Simulation summary

PBEsol+D3(BJ) gives orthorhombic tin(II) oxide in Pmn21 ([001] axis strained uniaxially by -0.5%) (remark: doubtful: it relaxed to a cell whose proportions differ from the given one's by over 8%) an energy relative to the unstrained structure of 0.053 meV atom⁻¹ and a uniaxial tensile stress (negative in compression) of -0.265 GPa.

MACE-MPA-0 (machine-learned potential) predicts that orthorhombic Ti2TaPd3Si3 in Amm2 (shear strain of +1.5% between the [010] and [100] directions) has an energy relative to the unstrained structure of 1.224 meV atom⁻¹ and a τ of 1.752 GPa.

MACE-MPA-0 (machine-learned potential) predicts that hexagonal Cd2InGaO5 in P63/mmc (-0.8% biaxial strain parallel to (10-10)) has an energy relative to the unstrained structure of 0.962 meV atom⁻¹ and an average in-plane stress (tensile positive) of -1.362 GPa.

rigid-ion Morse (force field) gives tetragonal Ba2SrTi3O9 in P4mm (+0.8% biaxial strain parallel to (001)) an energy relative to the unstrained structure of 1.094 meV atom⁻¹ and an average in-plane stress (tensile positive) of 1.722 GPa.

DFT (PBEsol) gives tetragonal Zr2GeSiO8 in I-4 (-3% biaxial strain parallel to (001)) an energy relative to the unstrained structure of 28.48 meV atom⁻¹ and an average in-plane stress (tensile positive) of -15.42 GPa.

GFN1-xTB (tight binding) gives hcp titanium ([1-100] axis strained uniaxially by +0.5%) an energy relative to the unstrained structure of 0.356 meV atom⁻¹ and a uniaxial tensile stress (negative in compression) of 0.829 GPa.

r2SCAN meta-GGA gives monoclinic GeSiO4 in C2 ([001] axis strained uniaxially by +1.5%) an energy relative to the unstrained structure of 0.159 meV atom⁻¹ and a uniaxial tensile stress (negative in compression) of 0.307 GPa.

PBE+D3(BJ) predicts that TaNbMo2S8 in Imm2 (+2% biaxial strain in the (010) plane) has an energy relative to the unstrained structure of 10.94 meV atom⁻¹ and an average in-plane stress (tensile positive) of 4.949 GPa.

MACE-MPA-0 (machine-learned potential) gives In4P3As in Amm2 (-2% uniaxial strain along [001]) an energy relative to the unstrained structure of 1.494 meV atom⁻¹ and a uniaxial tensile stress (negative in compression) of -0.838 GPa.

MACE-MPA-0 (machine-learned potential) gives tetragonal BaFe2S4 in I4/m ([001] axis strained uniaxially by -1%) an energy relative to the unstrained structure of 0.655 meV atom⁻¹ and a uniaxial tensile stress (negative in compression) of -1.041 GPa.

r2SCAN meta-GGA gives orthorhombic cesium tribromocuprate(II) in C2221 (-0.5% biaxial strain parallel to (010)) an energy relative to the unstrained structure of 0.182 meV atom⁻¹ and an average in-plane stress (tensile positive) of -0.132 GPa.

DFT (PBEsol) predicts that monoclinic zirconium titanate in Pc (shear strain of +3.6% between the [001] and [010] directions) has an energy relative to the unstrained structure of 3.477 meV atom⁻¹ and a τ of 2.835 GPa.

DFT (PBEsol) predicts that ε-cobalt monosilicide (-1.5% biaxial strain parallel to (001)) has an energy relative to the unstrained structure of 6.923 meV atom⁻¹ and an average in-plane stress (tensile positive) of -7.079 GPa.

SevenNet-l3i5 (machine-learned potential) gives Ni4AuCuSn2 in Amm2 (+1% uniaxial strain along [100]) an energy relative to the unstrained structure of 0.438 meV atom⁻¹ and a uniaxial tensile stress (negative in compression) of 0.976 GPa.

WC gives tetragonal PbSn4S5 in I4/mmm (+0.8% biaxial strain parallel to (001)) an energy relative to the unstrained structure of 1.639 meV atom⁻¹ and an average in-plane stress (tensile positive) of 1.284 GPa.

DFT (PBEsol) gives B1 tantalum(IV) carbide ([001] axis strained uniaxially by +3%) (remark: doubtful) an energy relative to the unstrained structure of 22.23 meV atom⁻¹.

GFN1-xTB (tight binding) predicts that rhombohedral Bi8Te9 in R-3m (+1.5% biaxial strain parallel to (0001)) has an energy relative to the unstrained structure of 2.050 meV atom⁻¹ and an average in-plane stress (tensile positive) of 0.709 GPa.

GFN1-xTB (tight binding) gives tetragonal Sn3Ge2 in P4/mbm ([110] axis strained uniaxially by +1%) an energy relative to the unstrained structure of 0.352 meV atom⁻¹ and a uniaxial tensile stress (negative in compression) of 0.954 GPa.

GFN1-xTB (tight binding) gives rock-salt lead monoselenide (+1.6% biaxial strain parallel to (110)) an energy relative to the unstrained structure of 7.030 meV atom⁻¹ and an average in-plane stress (tensile positive) of 2.618 GPa.

PET-OMat-S (machine-learned potential) gives tetragonal Sr2NiCoO6 in P4/mmm (under biaxial strain of -3.6% in the (100) plane, other dimensions fixed) an energy relative to the unstrained structure of 29.97 meV atom⁻¹ and an average in-plane stress (tensile positive) of -12.42 GPa.

PET-OMat-S (machine-learned potential) predicts that orthorhombic In2AlPAs2 in Imm2 (shear strain of +3% between the [010] and [001] directions) has an energy relative to the unstrained structure of 3.070 meV atom⁻¹ and a τ of 1.248 GPa.

MACE-MPA-0 (machine-learned potential) gives defect chalcopyrite CdAl2Te4 in I-4 (+2% uniaxial strain along [100], other dimensions held) an energy relative to the unstrained structure of 1.720 meV atom⁻¹ and a uniaxial tensile stress (negative in compression) of 0.790 GPa.

Stillinger-Weber (force field) gives 10H-zinc(II) sulfide (-3% biaxial strain parallel to (10-10)) an energy relative to the unstrained structure of 14.28 meV atom⁻¹ and an average in-plane stress (tensile positive) of -4.448 GPa.

DFT (PBEsol) gives TaNbP2 in Pmm2 (+1% uniaxial strain along [010]) an energy relative to the unstrained structure of 1.234 meV atom⁻¹ and a uniaxial tensile stress (negative in compression) of 2.651 GPa.

rigid-ion Morse (force field) gives Si2GeO6 in C222 (+2.25% biaxial strain in the (001) plane) an energy relative to the unstrained structure of 6.012 meV atom⁻¹ and an average in-plane stress (tensile positive) of 2.854 GPa.

GFN1-xTB (tight binding) predicts that monoclinic Si2GeSn in Cm ([100] axis strained uniaxially by -1%) has an energy relative to the unstrained structure of 0.413 meV atom⁻¹ and a uniaxial tensile stress (negative in compression) of -0.614 GPa.

PBE0 gives monoclinic W2S3Se in Cm (-1% biaxial strain parallel to (100)) (remark: doubtful: it includes the strain energy of another functional's geometry) an energy relative to the unstrained structure of 4.361 meV atom⁻¹.

PET-OMat-S (machine-learned potential) predicts that NiCo2S4 in Fd-3m (+0.8% uniaxial strain along [110]) has an energy relative to the unstrained structure of -0.003 meV atom⁻¹ and a uniaxial tensile stress (negative in compression) of 0.746 GPa.

MACE-MPA-0 (machine-learned potential) gives A15 Ti3Ir (-2% biaxial strain parallel to (111)) an energy relative to the unstrained structure of 8.406 meV atom⁻¹ and an average in-plane stress (tensile positive) of -4.729 GPa.

PET-OMat-S (machine-learned potential) gives In3Al2As2Sb3 in R3m (-1% biaxial strain in the (0001) plane) an energy relative to the unstrained structure of 1.826 meV atom⁻¹ and an average in-plane stress (tensile positive) of -0.948 GPa.

PET-OMAD-S (machine-learned potential) predicts that monoclinic NbWTi2O8 in P2/m (under biaxial strain of +2% in the (010) plane, other dimensions fixed) has an energy relative to the unstrained structure of 12.96 meV atom⁻¹ and an average in-plane stress (tensile positive) of 9.171 GPa.

GFN1-xTB (tight binding) gives rhombohedral IrCo3Si4 in R3 (under biaxial strain of -3% in the (0001) plane, other dimensions fixed) an energy relative to the unstrained structure of 31.22 meV atom⁻¹ and an average in-plane stress (tensile positive) of -14.69 GPa.